α-cristobalite SiO2(101) with 4.9 single silanols per nm², band of the bend of CH bonded to two C and Ru (mixed with the Si-O stretch of OH bonded to Ru and Si; the 5th highest in wavenumber of 5 such; 7 modes per cell) at the reacting site before the step O-Ru(C5H5)* + HCOOH → O-Ru(O2CH)* + CpH (earlier: RuCp2 binds at O-H and loses Cp as CpH), 1.6 nm² cell; rev-vdW-DF2 (remark: not checked against measurements); absolute IR intensity A per cell (E-field perpendicular to the surface): 76 km/mol
amorphous InGaZnO4 with 6.9 OH per nm², band of the bend of OH bonded to Hf and In (the lower in wavenumber of 2 such; one mode per cell) at the reacting site before the step O-HfCl3* + H2O → O-HfCl2(OH)* + HCl (earlier: HfCl4 binds at O-H and loses Cl as HCl), 1.2 nm² cell; PBEsol (remark: not checked against measurements; one small patch, and a learned potential made the glass; other bonds also changed, which the equation doesn't show); absolute IR intensity A per cell (E-field perpendicular to the surface): 57 km/mol